gaseous CH2F, name: fluoromethyl radical by ωB97M-V//ωB97X-D3(BJ) => change in cation energy upon geometry optimization from the neutral structure -0.54 eV
Ru [P6$_3$/mmc], $\mathrm{Ta_{Ru}}$ defect by LAK + defect scattering theory => Δρ$_0$,avg/c in the dilute limit 3.12 μΩ cm per at.%
gaseous Ti(O)H2⁺, doublet, rearranged, cation of: dihydridooxotitanium by ωB97X-D3(BJ) => Hirshfeld spin population per H atom 0.00
reaction MoH2Cp2(g) + 2 CH3CH(CH3)OH(g) → Mo(s) + 2 cyclo[CH2CH2CH2CHCH](g) + 2 CH3C(CH3)O(g) by rev-vdW-DF2 (remark: this method missed its lab check, putting depositions too far uphill) => electronic reaction energy ΔE$_r$ -0.71 eV, Gibbs free energy change at 200 °C for gaseous reactants and products each at 1 bar -1.66 eV, Gibbs free energy change at 300 °C for gaseous reactants and products each at 1 bar -1.87 eV, Gibbs free energy change at 400 °C for gaseous reactants and products each at 1 bar -2.08 eV